Computed values

1. wurtzite GaN (P6₃mc), Sb_Ga center: DD-RSH-CAM distance between Sb and its nearest neighbor N in the +2 charge state 1.97 Å, Sb off-site displacement, q = +2 0.02 Å, distance between Sb and its nearest neighbor N in the +1 charge state 2.05 Å, Sb off-site displacement, q = +1 0.02 Å, distance between Sb and its nearest neighbor N in the 0 charge state 2.06 Å, Sb off-site displacement, q = 0 0.06 Å
2. amorphous Si₃N₄ with 4.3×10¹⁴ cm⁻² NH₂ and 4.3×10¹⁴ cm⁻² NH, tricarbonyl(trimethylenemethane)ruthenium adsorbed on a full inhibitor layer of trichloro(propyl)silane (bound by Si(nPr)Cl3 + H* → SiC3H7Cl2* + HCl; 2.6 per nm²), less one molecule per cell,, 1.16 nm² surface unit cell: transition-state theory on ωB97M-V//r2SCAN+rVV10 (remark: not checked against measurements; one patch of a glass that a learned potential made; the slab has a lower form; with estimated vibrations) log10(k_des/s⁻¹) for molecular desorption at 150 °C 12.1
3. initially unpassivated aluminum (111) surface with chlorine adsorbed to an areal density of 7.3 atoms/nm², reaction 1/2 Cl2(g) → Cl(surface), surface unit cell of 0.83 nm²: rev-vdW-DF2//r2SCAN+rVV10 (remark: r2SCAN+rVV10 missed its lab check; a rebuilt layer, which a real surface needn't reach) ΔEr averaged over coverage from 0 to this value -2.21 eV, average ΔE of reaction over the coverage range from 4.8 per nm² to the present coverage -2.30 eV
4. the gas-phase ligand exchange MoO2Br2 + Al(C2H5)3 → MoO2(C2H5)Br + Al(C2H5)2Br: PW6B95-D3(BJ)//ωB97X-D3(BJ) (remark: not checked against measurements) enthalpy change from reactants to products at 298 K -59.8 kJ mol⁻¹
5. electron-attachment-induced C₂H₄ loss from gas-phase GeH₂(C₂H₄) giving GeH₂⁻: CCSD(T)//ωB97X-D3(BJ) (remark: not checked against measurements) reaction threshold energy from thermochemistry at 0 K -0.36 eV
6. Pd1 Si1 (Pnma), substitutional O (O_Pd) in the off-centre configuration: RPBE (remark: not checked against measurements) E_f − E_f,min for O sites, Pd-rich limit bounded by zero native defect formation energy 0.33 eV, E_f − E_f,min for O sites, Si-rich limit bounded by zero native defect formation energy 0.00 eV, ΔEf relative to the most stable O site (midpoint chemical potentials) 0.00 eV
7. quartz (SiO₂) (P3₂21), (V_Si + Hᵢ) complex, charge +1, C1 symmetry, local vibrational mode: the highest of 3 found about its light atoms, mainly a stretch of O-H: DFT-r2SCAN (remark: further local modes may be missing; may depend on the cell's size and k-points) harmonic vibrational frequency 3806 cm^-1, harmonic frequency with the defect's H replaced by D 2772 cm^-1, ω_harm (¹⁶O→¹⁸O, one O at 0.96 Å from defect H) 3794 cm^-1
8. monoclinic HfO₂, Moᵢ center, total magnetic moment 1 μB for q = +3 and 2 μB for q = +2, metastable configuration at q = +3: DFT-r2SCAN (remark: this method missed its lab check) (3+/2+) defect level above the top of the valence band 1.87 eV, (3+/2+) defect level below the bottom of the conduction band 2.72 eV
9. the third transition state in the aqueous cleavage of the Si-Ge bond of SiH2F-GeH3 (a cluster model of SiGe) by OH⁻, 3 further explicit waters, etchant at 1 mol/L, associative path; at this point: H transfer: B3LYP-D4/C-PCM silicon–germanium separation along the bond to the leaving group 4.188 Å, unsigned wavenumber of the imaginary mode 1175 cm^-1
10. amorphous 1:2:1 indium-gallium-zinc oxide, Ga atom (bonded to 4 O; to 5 O without the defect; 2.68 Å from the defect) at an O vacancy holding one H (charge +1; as H on metal; the missing O was bonded to 3 Ga; nearest metals Ga at 1.7 Å, Ga at 2.7 Å, Zn at 3.2 Å, Ga at 3.3 Å and Zn at 3.5 Å): DFT-r2SCAN (remark: not checked against measurements; a learned potential made the glass; without the cell's charged background, about 0.2 eV higher per unit of positive charge; with the core hole its sign may differ) Ga 1s binding energy shift in the initial-state approximation, relative to the Ga mean in the pristine film -0.39 eV, initial-state Ga 1s core-level shift (CLS) from the same atom's binding energy in the pristine structure -0.09 eV
11. Ni adatom on Ta(110): r2SCAN+rVV10 (remark: this method missed its lab check on metal adatoms) Ead, free-atom reference (negative for exothermic adsorption) -4.977 eV
12. gaseous Ru(NMe2), name: (dimethylamido)ruthenium: B2GP-PLYP-D3(BJ)//ωB97X-D3(BJ) (remark: not checked against measurements; not a one-electron transition, so may not be a spectrum's first strong band) vertical ionization energy 6.80 eV
13. loss of one H atom from adsorbed CH₂NH to the surface, forming CHNH* and H*, on Al-terminated RuAl(100): optB88-vdW//rev-vdW-DF2 (remark: not checked against measurements) energy of reaction with all species adsorbed separately 0.22 eV
14. Au (Fm3̄m), Ti_Au at the (111) CTB: DFT-r2SCAN Q_Bader(Ti), site nearest the fault plane 1.60 e, dNN(Ti), site closest to fault plane 2.868 Å, Bader charge of Ti far from the fault 1.60 e, nearest-neighbor distance of Ti far from the fault 2.87 Å, relaxation volume Ω_rel in the bulk-like region distant from the fault -1.4 Å³
15. unmodified anatase TiO₂(001), etch step CHF3(g) → CF2 (near the surface, with no covalent bond to it) + F (on 1 Ti) + H (on 1 O) (CHF3 breaking its C-F bond), surface unit cell of 1.28 nm²: HSE06-D3(BJ)//r2SCAN+rVV10 (remark: not checked against measurements; a higher saddle may lie on the way; the saddle covers only a later part of the step; the saddle covers only part of the step) reverse activation energy 0.22 eV
16. gaseous SbOF3, name: trifluorooxoantimony: r2SCAN-D4//ωB97X-D3(BJ) (remark: not checked against measurements) vertical ionization energy 12.05 eV, adiabatic ionisation potential (AIP) 11.47 eV, vertical electron affinity (VEA) 1.78 eV, adiabatic electron affinity EA_ad 2.99 eV, anion vertical detachment energy 4.28 eV
17. (NH₂ + H)/Si(100)-(2×1) with one pair on every dimer and all pairs oriented alike along the row, band of the symmetric N-H stretch of NH2 bonded to Si (2 modes per cell) at the reacting site after the step N-H* + HfCl4 → N-HfCl3* + HCl, 1.2 nm² supercell: rev-vdW-DF2 (remark: the product may have lower forms) average bond length for the stretching mode 1.023 Å
18. electron-impact polar dissociation of Rh(O₂CH) gas to O₂CH⁻ + Rh⁺: ωB97M-V//ωB97X-D3(BJ) (remark: not checked against measurements; an atom's spin-orbit lowering may be too small) reaction threshold energy from thermochemistry at 0 K 7.57 eV
19. polar orthorhombic (Pca21) Hf₀.₇₅Zr₀.₂₅O₂ with Ga on 6.25% of the cation sites and compensating vacancies on 1.56% of the O sites, σ = 0, single SQS configuration, Hf₂₃Zr₇Ga₂O₆₃: r2SCAN+rVV10 (remark: not checked against measurements) cell length a 5.236 Å, b 5.015 Å, unit-cell dimension along the c axis 5.050 Å
20. appearance of H⁺ from gaseous RhHCl under electron impact (co-products: RhCl + 2 e⁻): PBE0-D3(BJ)//ωB97X-D3(BJ) (remark: not checked against measurements) reaction threshold energy from thermochemistry at 0 K 16.09 eV
21. an extra Ta atom in amorphous WN, relaxed from the largest voids, mean over sites: PBEsol on r2SCAN geometries (remark: not checked against measurements; a learned potential made the glass) formation energy in the Ta-rich limit (bulk Ta reference) -1.54 eV
22. T-phase (P42/nmc) ZrO₂ (112) film with 8 layers of metal ions and vacuum on both sides, Miller indices referred to a 3.6 × 3.6 × 5.2 Å cell, under -1.5% biaxial strain, clean surfaces: r2SCAN+rVV10 (remark: the same calculation in HSE06 missed its lab check; the k-mesh can miss a band edge) ionisation energy I from bulk Ev (mean of top and bottom faces) 7.14 eV
23. AlN (wurtzite), Sr content 25% and Zr content 25% of cation sites, σ = 0, single SQS configuration, Al₂₄Sr₁₂Zr₁₂N₄₈: DFT (LDA) (remark: the same calculation in r2SCAN+rVV10 missed its lab check) εxx^∞ (x ⊥ c) 6.26, εzz^∞ (z ∥ c) 6.36
24. bare amorphous InGaZnO4, C atom (bonded to H and 2 C, and to Zn of the surface) of intact adsorbed MgCp2, coverage 0.86 per nm²: PBEsol ΔSCF on r2SCAN+rVV10 geometries (remark: not checked against measurements; one small patch, and a learned potential made the glass; partly dissociated, with a bond stretched by over 18%; at best metastable, as a reacted form is lower) carbon 1s core-electron binding energy shift (ΔCEBE) relative to the C site bonded to H, 2 C and Mg in a free magnesocene molecule -0.16 eV